Relaxed structures from a DFT study of interstitial Al at the Si core of the Lomer edge dislocation in SiC (F-43m)

They can include metastable forms and reference structures, such as a clean host or a free molecule. Learned potentials proposed many of the starting structures, and made any amorphous part.

The defect in the dipole's cell (AlC280Si280, charge +1), relaxed in r2SCAN:
561
Lattice="15.3561 -15.482 -1.5404 15.3562 15.482 1.5401 0 0 12.3218" pbc="T T T"
Si 15.297 -13.819 -0.001
C 16.95 -12.72 -0.003
C 13.904 -12.649 0
Si 15.737 -9.393 0.002
Si 18.814 -9.436 -0.002
Si 12.729 -9.314 0.004
Si 9.723 -9.202 0.004
C 20.425 -8.355 -0.006
C 14.269 -8.261 0.004
C 17.306 -8.302 0.001
C 8.184 -8.184 0.004
C 11.263 -8.199 0.005
Si 9.724 -5.155 0.007
Si 6.65 -5.147 0.001
Si 12.747 -5.081 0.012
Si 15.754 -5.007 0.012
Si 18.83 -4.949 0.003
Si 21.973 -4.885 -0.001
Si 25.12 -4.89 -0.001
C 8.188 -4.157 0.002
C 11.206 -4.066 0.016
C 5.189 -4.029 -0.007
C 14.197 -3.939 0.024
C 17.232 -3.869 0.006
C 20.352 -3.797 0.001
C 26.744 -3.8 -0.001
C 23.548 -3.7 -0.001
Si 7.05 -0.995 0.002
Si 9.365 -1.048 0.017
Si 4.156 -0.667 -0.003
Si 12.293 -0.749 0.031
Si 1.105 -0.583 -0.001
Si 15.303 -0.611 0.007
Si 18.384 -0.526 0.002
Si 28.719 -0.518 0
Si 21.564 -0.368 0.001
Si 25.533 -0.367 0
C 10.573 0.315 0.052
C 15.052 -14.905 1.539
Si 14.06 -11.561 1.541
Si 17.105 -11.627 1.538
C 18.743 -10.554 1.536
C 15.65 -10.484 1.54
C 12.667 -10.368 1.543
Si 8.183 -7.173 1.544
Si 11.266 -7.181 1.546
Si 14.286 -7.197 1.545
Si 17.325 -7.194 1.54
Si 20.428 -7.2 1.532
Si 23.542 -7.221 1.535
C 6.64 -6.158 1.543
C 9.728 -6.164 1.547
C 12.776 -6.12 1.549
C 15.794 -6.093 1.547
C 18.867 -6.075 1.537
C 21.991 -6.045 1.536
Si 8.188 -3.159 1.546
Si 5.254 -2.992 1.539
Si 17.118 -2.769 1.544
Si 20.271 -2.672 1.54
Si 26.825 -2.673 1.539
Si 23.548 -2.543 1.539
C 6.779 -2.018 1.535
C 3.922 -1.747 1.536
C 15.489 -1.687 1.548
C 18.577 -1.619 1.543
C 28.519 -1.615 1.54
C 21.782 -1.484 1.541
C 25.313 -1.484 1.54
Si 6.21 1.446 1.532
Si 3.025 1.603 1.537
Si 13.357 1.581 1.548
Si 16.439 1.654 1.544
Si 19.45 1.757 1.542
Si 27.639 1.759 1.541
Si 22.256 2.086 1.542
Si 24.83 2.087 1.542
C 8.171 2.393 1.506
C 11.615 2.642 1.543
C 4.758 2.664 1.532
C 14.779 2.749 1.543
C 17.826 2.83 1.543
C 20.704 3.052 1.542
C 26.381 3.052 1.542
C 23.542 3.325 1.542
Si 6.611 5.939 1.532
Si 9.743 5.919 1.532
Si 12.907 6.03 1.543
Si 15.99 6.087 1.543
Si 18.998 6.17 1.543
Si 22.002 6.281 1.543
C 8.184 7.092 1.531
C 11.293 7.105 1.534
C 14.418 7.172 1.541
C 17.459 7.225 1.542
C 20.463 7.286 1.542
Si 19.001 10.428 1.537
Si 12.903 10.523 1.54
Si 15.995 10.493 1.54
C 14.508 11.616 1.54
C 17.564 11.582 1.539
Si 11.137 -3.027 1.555
Si 14.075 -2.85 1.555
C 9.618 -2.048 1.553
C 12.48 -1.792 1.567
Si 10.175 1.422 1.557
Si 15.292 -13.82 3.08
C 16.943 -12.719 3.078
C 13.899 -12.649 3.081
Si 15.732 -9.392 3.08
Si 18.804 -9.429 3.071
Si 12.725 -9.314 3.083
Si 9.721 -9.202 3.084
C 14.265 -8.261 3.083
C 17.298 -8.299 3.077
C 20.409 -8.338 3.065
C 8.182 -8.184 3.084
C 11.26 -8.199 3.085
Si 9.721 -5.152 3.088
Si 6.648 -5.144 3.085
Si 12.74 -5.077 3.088
Si 15.745 -5.001 3.083
Si 18.826 -4.95 3.076
Si 21.97 -4.885 3.076
Si 25.119 -4.89 3.077
C 8.185 -4.155 3.089
C 11.201 -4.061 3.091
C 5.183 -4.032 3.083
C 14.183 -3.927 3.087
C 17.226 -3.868 3.081
C 20.348 -3.796 3.078
C 26.742 -3.799 3.079
C 23.546 -3.701 3.078
Si 7.042 -1.012 3.083
Si 9.346 -1.036 3.093
Si 4.163 -0.666 3.076
Si 12.229 -0.698 3.096
Si 1.108 -0.582 3.079
Si 15.277 -0.598 3.086
Si 18.374 -0.523 3.083
Si 28.72 -0.518 3.08
Si 21.56 -0.368 3.081
Si 25.532 -0.367 3.08
C 5.882 0.39 3.073
C 10.501 0.366 3.096
C 2.781 0.521 3.077
C 13.599 0.5 3.087
C 16.682 0.569 3.084
C 19.772 0.671 3.082
C 27.317 0.673 3.08
C 22.726 1.069 3.082
C 24.361 1.069 3.082
Si 8.172 3.566 3.073
Si 11.476 3.749 3.088
Si 4.885 3.769 3.074
Si 14.62 3.845 3.086
Si 17.666 3.919 3.083
Si 20.611 4.104 3.083
Si 26.471 4.104 3.083
Si 23.541 4.29 3.083
C 6.581 4.78 3.069
C 9.773 4.756 3.077
C 12.975 4.909 3.084
C 16.073 4.992 3.083
C 19.057 5.114 3.083
C 22.013 5.276 3.083
C 25.068 5.276 3.083
Si 11.288 8.258 3.08
Si 14.404 8.284 3.082
Si 17.448 8.296 3.081
Si 20.46 8.307 3.082
C 9.741 9.431 3.078
C 12.857 9.392 3.08
C 15.941 9.4 3.081
C 18.959 9.382 3.079
Si 14.624 12.719 3.08
Si 17.682 12.666 3.079
C 16.255 13.812 3.079
C 15.039 -14.907 4.619
Si 14.048 -11.56 4.622
Si 17.078 -11.624 4.618
C 15.633 -10.479 4.619
C 18.706 -10.535 4.61
C 12.66 -10.366 4.623
Si 8.182 -7.173 4.625
Si 11.264 -7.181 4.625
Si 14.281 -7.195 4.623
Si 17.317 -7.19 4.616
Si 20.416 -7.189 4.607
Si 23.534 -7.212 4.612
C 6.64 -6.158 4.625
C 9.728 -6.164 4.627
C 12.774 -6.118 4.626
C 15.787 -6.088 4.62
C 18.859 -6.07 4.614
C 21.983 -6.039 4.614
Si 8.188 -3.152 4.631
Si 5.255 -2.987 4.625
Si 11.137 -3.02 4.628
Si 14.073 -2.847 4.621
Si 17.118 -2.769 4.621
Si 20.27 -2.673 4.619
Si 26.824 -2.673 4.619
Si 23.547 -2.543 4.619
C 6.779 -2.008 4.637
C 9.616 -2.043 4.634
C 12.486 -1.793 4.619
C 3.918 -1.747 4.617
C 15.491 -1.687 4.623
C 18.578 -1.62 4.621
C 28.516 -1.616 4.619
C 21.782 -1.485 4.62
C 25.311 -1.485 4.62
Si 6.202 1.454 4.613
Si 3.017 1.604 4.617
Si 13.362 1.578 4.631
Si 16.44 1.654 4.626
Si 19.45 1.756 4.623
Si 27.636 1.758 4.621
Si 22.255 2.086 4.622
Si 24.829 2.086 4.622
C 8.13 2.403 4.632
C 11.619 2.64 4.63
C 4.744 2.668 4.615
C 14.781 2.75 4.626
C 17.827 2.83 4.623
C 20.704 3.052 4.623
C 26.379 3.052 4.622
C 23.541 3.325 4.623
Si 9.736 5.914 4.626
Si 6.587 5.965 4.602
Si 12.903 6.028 4.626
Si 15.989 6.088 4.623
Si 18.997 6.17 4.622
Si 22 6.281 4.623
C 8.177 7.097 4.616
C 11.289 7.103 4.624
C 14.416 7.171 4.623
C 17.458 7.226 4.621
C 20.462 7.287 4.622
Si 18.999 10.427 4.622
Si 12.903 10.524 4.62
Si 15.994 10.494 4.62
C 14.507 11.617 4.619
C 17.562 11.582 4.619
Si 10.2 1.404 4.654
C 20.387 -8.32 6.148
C 10.63 0.294 6.15
Si 4.827 3.792 6.146
C 6.518 4.836 6.134
Si 15.264 -13.817 6.159
C 16.882 -12.716 6.158
C 13.878 -12.648 6.161
Si 15.723 -9.39 6.16
Si 18.786 -9.422 6.153
Si 12.722 -9.313 6.163
Si 9.72 -9.201 6.164
C 14.26 -8.257 6.163
C 17.287 -8.292 6.158
C 8.182 -8.184 6.164
C 11.259 -8.198 6.165
Si 9.725 -5.153 6.167
Si 6.651 -5.145 6.166
Si 12.744 -5.076 6.165
Si 15.748 -5.002 6.16
Si 18.827 -4.95 6.157
Si 21.968 -4.884 6.156
Si 25.117 -4.888 6.158
C 8.19 -4.154 6.171
C 11.204 -4.059 6.167
C 5.187 -4.031 6.167
C 14.189 -3.929 6.159
C 17.23 -3.87 6.16
C 20.348 -3.797 6.159
C 26.742 -3.799 6.159
C 23.545 -3.7 6.159
Si 7.044 -0.972 6.169
Si 9.377 -1.024 6.172
Si 4.145 -0.662 6.151
Si 12.287 -0.729 6.153
Si 1.097 -0.583 6.157
Si 15.301 -0.605 6.165
Si 18.384 -0.525 6.162
Si 28.714 -0.519 6.16
Si 21.563 -0.368 6.161
Si 25.53 -0.367 6.161
C 5.842 0.405 6.158
C 2.756 0.518 6.157
C 13.643 0.484 6.166
C 16.702 0.564 6.164
C 19.781 0.67 6.162
C 27.311 0.671 6.161
C 22.728 1.069 6.162
C 24.36 1.069 6.162
Si 8.043 3.587 6.161
Si 11.482 3.727 6.176
Si 14.627 3.843 6.167
Si 17.67 3.919 6.163
Si 20.612 4.104 6.163
Si 26.466 4.104 6.163
Si 23.539 4.29 6.163
C 9.743 4.731 6.181
C 12.973 4.907 6.168
C 16.076 4.994 6.163
C 19.059 5.115 6.162
C 22.012 5.277 6.163
C 25.065 5.277 6.163
Si 11.287 8.264 6.159
Si 14.403 8.285 6.162
Si 17.447 8.295 6.162
Si 20.46 8.307 6.163
C 9.738 9.435 6.157
C 12.857 9.395 6.16
C 15.94 9.4 6.161
C 18.957 9.38 6.163
Si 14.622 12.719 6.159
Si 17.68 12.666 6.158
C 16.252 13.811 6.158
C 15.035 -14.908 7.7
Si 14.044 -11.56 7.701
Si 17.066 -11.622 7.698
C 15.626 -10.477 7.702
C 18.687 -10.527 7.7
C 12.657 -10.365 7.704
Si 8.185 -7.175 7.705
Si 11.267 -7.181 7.705
Si 14.283 -7.194 7.704
Si 17.317 -7.189 7.701
Si 20.416 -7.188 7.699
Si 23.532 -7.21 7.695
C 6.641 -6.161 7.704
C 9.731 -6.165 7.706
C 12.776 -6.116 7.706
C 15.789 -6.086 7.703
C 18.86 -6.07 7.701
C 21.983 -6.038 7.698
Si 8.2 -3.157 7.71
Si 5.26 -2.986 7.703
Si 11.161 -3.031 7.708
Si 14.1 -2.864 7.7
Si 17.132 -2.776 7.702
Si 20.276 -2.674 7.701
Si 26.823 -2.673 7.7
Si 23.548 -2.543 7.7
C 6.801 -1.999 7.709
C 9.632 -2.044 7.71
C 12.524 -1.816 7.701
C 3.921 -1.748 7.694
C 15.515 -1.698 7.703
C 18.59 -1.623 7.702
C 28.515 -1.616 7.7
C 21.787 -1.486 7.701
C 25.311 -1.485 7.701
Si 2.941 1.615 7.693
Si 5.988 1.551 7.659
Si 13.441 1.565 7.707
Si 16.47 1.65 7.705
Si 19.462 1.755 7.703
Si 27.626 1.759 7.701
Si 22.258 2.086 7.703
Si 24.827 2.087 7.702
C 7.563 2.633 7.715
C 11.759 2.615 7.71
C 4.564 2.695 7.69
C 14.831 2.747 7.708
C 17.846 2.831 7.703
C 20.71 3.054 7.703
C 26.372 3.054 7.703
C 23.541 3.325 7.703
Si 9.726 5.931 7.689
Si 6.553 6.003 7.673
Si 12.899 6.032 7.702
Si 15.989 6.088 7.702
Si 18.997 6.17 7.703
Si 22.001 6.281 7.703
C 8.163 7.109 7.692
C 11.285 7.11 7.699
C 14.415 7.171 7.703
C 17.458 7.225 7.702
C 20.462 7.286 7.703
Si 19 10.427 7.704
Si 12.902 10.525 7.7
Si 15.994 10.493 7.7
C 14.507 11.617 7.7
C 17.562 11.581 7.699
Si 10.55 1.213 7.78
Al 8.446 1.361 8.861
Si 15.282 -13.82 9.24
C 16.923 -12.717 9.238
C 13.893 -12.648 9.242
Si 15.727 -9.389 9.243
Si 18.793 -9.422 9.245
Si 12.725 -9.313 9.245
Si 9.722 -9.201 9.245
C 14.263 -8.257 9.246
C 17.292 -8.293 9.245
C 8.184 -8.184 9.245
C 11.261 -8.198 9.246
Si 9.73 -5.157 9.247
Si 6.652 -5.149 9.243
Si 12.75 -5.079 9.248
Si 15.754 -5.005 9.246
Si 18.831 -4.951 9.244
Si 21.971 -4.884 9.241
Si 25.119 -4.888 9.239
C 8.193 -4.16 9.245
C 5.189 -4.032 9.24
C 14.196 -3.931 9.25
C 17.236 -3.871 9.245
C 20.352 -3.797 9.242
C 26.743 -3.799 9.24
C 23.547 -3.7 9.24
Si 7 -0.987 9.229
Si 4.122 -0.673 9.23
Si 1.091 -0.585 9.239
Si 15.343 -0.617 9.245
Si 18.4 -0.527 9.244
Si 28.713 -0.519 9.241
Si 21.569 -0.368 9.242
Si 25.531 -0.367 9.242
C 5.834 0.421 9.216
C 2.749 0.521 9.236
C 13.708 0.464 9.246
C 16.731 0.56 9.246
C 19.793 0.669 9.243
C 27.31 0.671 9.242
C 22.732 1.069 9.243
C 24.362 1.07 9.243
Si 11.481 3.729 9.222
Si 4.794 3.799 9.23
Si 7.929 3.774 9.198
Si 14.632 3.843 9.241
Si 17.673 3.919 9.243
Si 20.614 4.104 9.243
Si 26.465 4.104 9.243
Si 23.54 4.29 9.243
C 9.712 4.753 9.219
C 6.446 4.917 9.249
C 12.967 4.911 9.244
C 16.077 4.996 9.244
C 19.06 5.116 9.243
C 22.013 5.277 9.244
C 25.065 5.277 9.244
Si 11.286 8.266 9.237
Si 14.403 8.285 9.242
Si 17.446 8.294 9.243
Si 20.46 8.305 9.243
C 9.737 9.436 9.238
C 12.856 9.396 9.24
C 15.941 9.4 9.241
C 18.957 9.379 9.243
Si 14.621 12.719 9.24
Si 17.678 12.663 9.237
C 16.251 13.811 9.239
C 20.392 -8.32 9.253
C 11.211 -4.062 9.251
Si 9.493 -1.071 9.257
Si 12.422 -0.822 9.286
C 10.84 0.16 9.333
C 7.923 2.435 10.637
C 15.049 -14.906 10.781
Si 14.058 -11.56 10.782
Si 17.097 -11.626 10.78
C 15.646 -10.482 10.782
C 18.734 -10.548 10.779
C 12.666 -10.367 10.785
Si 8.185 -7.175 10.785
Si 11.269 -7.181 10.787
Si 14.286 -7.195 10.787
Si 17.322 -7.191 10.786
Si 20.421 -7.19 10.788
Si 23.54 -7.213 10.779
C 6.641 -6.161 10.784
C 9.732 -6.165 10.788
C 12.778 -6.117 10.79
C 15.792 -6.088 10.789
C 18.864 -6.07 10.788
C 21.988 -6.041 10.781
Si 8.198 -3.164 10.782
Si 5.262 -2.985 10.773
Si 11.165 -3.04 10.799
Si 14.113 -2.88 10.809
Si 17.134 -2.775 10.787
Si 20.278 -2.674 10.783
Si 26.825 -2.673 10.781
Si 23.55 -2.543 10.781
C 9.631 -2.057 10.799
C 6.805 -1.994 10.766
C 12.544 -1.845 10.831
C 3.925 -1.745 10.776
C 15.516 -1.699 10.79
C 18.591 -1.623 10.785
C 28.517 -1.616 10.781
C 21.788 -1.485 10.782
C 25.313 -1.485 10.782
Si 10.581 1.232 10.805
Si 6.101 1.473 10.771
Si 13.455 1.544 10.781
Si 2.987 1.605 10.777
Si 16.469 1.647 10.784
Si 19.461 1.755 10.783
Si 27.633 1.758 10.782
Si 22.259 2.086 10.783
Si 24.83 2.087 10.783
C 11.697 2.646 10.781
C 4.685 2.681 10.77
C 14.817 2.753 10.786
C 17.841 2.832 10.784
C 20.71 3.054 10.784
C 26.378 3.053 10.784
C 23.543 3.325 10.784
Si 9.73 5.928 10.767
Si 6.561 6.003 10.794
Si 12.901 6.032 10.781
Si 15.989 6.088 10.784
Si 18.997 6.17 10.784
Si 22.001 6.281 10.784
C 8.169 7.107 10.778
C 11.286 7.108 10.775
C 14.415 7.172 10.782
C 17.458 7.225 10.783
C 20.462 7.285 10.784
Si 19.001 10.426 10.781
Si 12.903 10.525 10.781
Si 15.995 10.493 10.781
C 14.508 11.617 10.781
C 17.564 11.582 10.78
C 5.874 0.396 12.307
C 2.775 0.52 12.317
C 13.629 0.484 12.332
C 16.697 0.565 12.326
C 19.779 0.67 12.324
C 27.316 0.672 12.322
C 22.729 1.069 12.323
C 24.362 1.07 12.323
Si 8.153 3.551 12.275
Si 11.486 3.749 12.329
Si 4.867 3.775 12.317
Si 14.627 3.846 12.327
Si 17.67 3.919 12.325
Si 20.613 4.104 12.324
Si 26.47 4.104 12.324
Si 23.542 4.29 12.324
C 9.769 4.739 12.291
C 6.572 4.781 12.299
C 12.978 4.911 12.322
C 16.076 4.994 12.325
C 19.059 5.115 12.324
C 22.014 5.276 12.324
C 25.068 5.276 12.325
Si 11.288 8.263 12.318
Si 14.404 8.285 12.322
Si 17.447 8.294 12.323
Si 20.46 8.306 12.324
C 9.74 9.434 12.32
C 12.857 9.394 12.32
C 15.941 9.4 12.322
C 18.958 9.379 12.321
Si 14.622 12.718 12.322
Si 17.68 12.664 12.32
C 16.253 13.811 12.321
